MACE-MPA-0 (machine-learned potential) gives Ba2AlSnAs (space group P21/m) (remark: without LO-TO splitting) a highest zone-center phonon frequency of 339 cm⁻¹. SevenNet-l3i5 (machine-learned potential) predicts that monoclinic NbRu3O8 (space group C2/m) has a shear modulus (Hill average) of 64.56 GPa, a Young's modulus (Hill average) of 178.2 GPa, a Poisson's ratio (Hill average) of 0.380, a longitudinal speed of sound in a polycrystal of 7.179 km/s, a transverse speed of sound in a polycrystal of 3.157 km/s and an elastic Debye temperature of 474.3 K. DFT-PBEsol predicts that Heusler MnCo2Si ((111) biaxial strain, ε_∥ = +2%, ε_⊥ = 0) has a mean distance to the nearest neighbour of 2.404 Å, a shortest distance from Mn to its first shell of neighbours of 2.414 Å and a longest distance from Mn to its first shell of neighbours of 2.448 Å. HSE06+D3 gives cubic C4H12Br4FeP (space group F-43m) (biaxial ε_∥ = -1%, (001) plane) (remark: without LO-TO splitting) a highest zone-center phonon frequency of 3154 cm⁻¹. DFT (LDA) predicts that rhombohedral Zn2SnHfO6 (space group R3) has a mean electron effective mass of 0.29 electron masses. MACE-MPA-0 (machine-learned potential) predicts that Co2Al (space group P63/mmc) has a bulk modulus of 189 GPa. DFT-PBEsol gives rhombohedral PbSc2ZrO6 (space group R32) a volume of 12.6 Å³ per atom. PET-MAD-S 1.6 (machine-learned potential) predicts that monoclinic Mg3Cd2HgTe6 (space group Cm) has a lowest optical phonon at the zone centre (negative if imaginary) of 22.40 cm⁻¹. DFT (LDA) gives cubic Ga4As3Bi (space group P-43m) (+3% [001]/[110] shear strain) (remark: doubtful: the k-mesh, or the interpolation on it, may be too coarse) an energy relative to the unstrained cell of 2.781 meV/atom and a shear stress of 1.290 GPa. MS0 predicts that Ag4In4S6TeSe (space group P1) has a mean electron effective mass of 0.10 electron masses. DFT-HSE06 gives tetragonal YScRh2Te2 (space group P-4m2) (remark: doubtful: it includes the strain energy of another functional's geometry) a formation energy of -1.39 eV per atom. DFT-r2SCAN gives rhombohedral Sc2O3 (space group R-3c) an energy relative to the Pbca structure of -19.33 meV/atom. r2SCAN+rVV10 predicts that tetragonal FeSbO4 (space group I4_1/a) (under 6 GPa) has a net magnetic moment of 0.83 μB per atom. DFT-r2SCAN predicts that AgH2OCl (space group Pmma) (-1% biaxial strain in the (001) plane) has a lattice constant a of 6.114 Å, a lattice constant b of 4.032 Å, a lattice constant c of 5.580 Å, a density of 3.895 g/cm³, a mean distance to the nearest neighbour of 1.532 Å and a shortest distance from Cl to its first shell of neighbours of 2.234 Å. DFT-HSE06 predicts that MgSiO3 post-perovskite (space group Cmcm) (+2.4% uniaxial strain along [100]) (remark: doubtful) has a hole mass (harmonic mean over directions) of 1.271 m_e. PBEsol+D3(BJ) gives hexagonal SrAg2Al3 (space group P6/mmm) a volume of 19.0 Å³ per atom.